Simulation summary

With r²SCAN, we obtain for the (0001) surface of palmierite-type Ba₃Nb₂O₈ (R3̄m, no. 166) a surface energy of 0.71 J/m2. With r²SCAN, we obtain for the (001) surface of CuAl₃Sb₂Te₂ (P4̄m2, no. 115) a surface energy of 0.30 J/m2. With r2SCAN+rVV10, we obtain for the (021) surface of Mg3Bi2Te (C2/m) a surface energy of 0.37 J/m2. With r²SCAN, we obtain for the (010) surface of Sr2SiS4 (P21/m) a surface energy of 0.38 J/m2.